{"compound": "the aqueous conversion of [Co(C3H4N2)2(OH)(H2O)3]⁺ (octahedral, quartet, ligand bound by 2 ring N, protonated at ring N ×2) to [Co(C3H4N2)2(OH)(H2O)2]⁺ (trigonal bipyramidal, quartet, ligand bound by 2 ring N, protonated at ring N ×2)", "system": "balanced by liquid water; ligand, in any protonation state: pyrazole", "method": "PBE0-D3(BJ)/SMD//B3LYP-D4 with no outer waters", "remark": "not checked against measurements", "standard ΔG at 25 °C [kJ mol⁻¹]": -5.9}
{"compound": "aqueous conversion of [La(C2H3O2)2(H2O)5]⁺ (distorted capped square antiprismatic, singlet, ligand bound by 4 carboxyl O) to [La(C2H3O2)2(H2O)7]⁺ (capped square antiprismatic, singlet, ligand bound by 2 carboxyl O)", "system": "balanced by liquid water; ligand, in any protonation state: acetate", "method": "PBE0-D3(BJ)/SMD//B3LYP-D4 with no outer waters", "remark": "not checked against measurements", "standard ΔG at 25 °C [kJ mol⁻¹]": 12.9}
{"compound": "the aqueous conversion of [WO2(C6H5O)(OH)2]⁻ (trigonal bipyramidal, singlet, ligand bound by 1 phenolic O) to [WO3(C6H5O)]⁻ (tetrahedral, singlet, ligand bound by 1 phenolic O)", "system": "balanced by liquid water; ligand, in any protonation state: phenolate", "method": "PBE0-D3(BJ)/SMD//B3LYP-D4 with no outer waters", "remark": "not checked against measurements", "standard ΔG at 25 °C [kJ mol⁻¹]": -8.7}
{"compound": "aqueous conversion of [Ti(C6H13NO3)(OH)2] (distorted octahedral, singlet, ligand bound by 2 alcohol O, 1 alcohol OH and 1 amine N, protonated at coordinated alcohol O) to [Ti(C6H12NO3)(OH)(H2O)] (octahedral, singlet, ligand bound by 3 alcohol O and 1 amine N)", "system": "balanced by liquid water; ligand, in any protonation state: triethanolamine", "method": "r²SCAN-D4/SMD//B3LYP-D4 with no outer waters", "remark": "not checked against measurements", "standard ΔG at 25 °C [kJ mol⁻¹]": 2.0}
{"compound": "the aqueous conversion of [TeO(C3H2O4)(OH)4]²⁻ (octahedral, singlet, ligand bound by 1 carboxyl O) to [TeO2(C3H2O4)(OH)2]²⁻ (octahedral, singlet, ligand bound by 2 carboxyl O)", "system": "balanced by liquid water; ligand, in any protonation state: malonate", "method": "r²SCAN-D4/SMD//B3LYP-D4 with no outer waters", "remark": "not checked against measurements", "standard ΔG at 25 °C [kJ mol⁻¹]": 19.3}
{"compound": "aqueous conversion of [Hf(C7H5O2)(OH)3(H2O)2] (pentagonal bipyramidal, singlet, ligand bound by 2 carboxyl O) to [Hf(C7H5O2)(OH)3(H2O)3] (capped octahedral, singlet, ligand bound by 1 carboxyl O)", "system": "balanced by liquid water; ligand, in any protonation state: benzoate", "method": "ωB97M-V/SMD//B3LYP-D4 with 12 explicit outer waters and a learned potential's vibrations", "remark": "not checked against measurements; unsure by about 10 kJ/mol", "standard ΔG at 25 °C [kJ mol⁻¹]": 13.0}
{"compound": "aqueous conversion of [Pb(C2H7NO)2(H2O)2]²⁺ (pentagonal pyramidal, singlet, ligand bound by 2 alcohol OH and 2 amine N, protonated at coordinated alcohol O ×2) to [Pb(C2H7NO)2(H2O)]²⁺ (square pyramidal, singlet, ligand bound by 2 alcohol OH and 2 amine N, protonated at coordinated alcohol O ×2)", "system": "balanced by liquid water; ligand, in any protonation state: ethanolamine", "method": "ωB97M-V/SMD//B3LYP-D4 with 12 explicit outer waters and a learned potential's vibrations", "remark": "not checked against measurements; unsure by about 10 kJ/mol", "standard ΔG at 25 °C [kJ mol⁻¹]": 5.0}
{"compound": "aqueous conversion of [Cu(C8H4O4)(H2O)5] (octahedral, doublet, ligand bound by 1 carboxyl O) to [Cu(C8H4O4)(H2O)3] (square pyramidal, doublet, ligand bound by 2 carboxyl O)", "system": "balanced by liquid water; ligand, in any protonation state: phthalate", "method": "LC-ωPBE-D3(BJ)/SMD//B3LYP-D4 with no outer waters", "remark": "not checked against measurements", "standard ΔG at 25 °C [kJ mol⁻¹]": -28.3}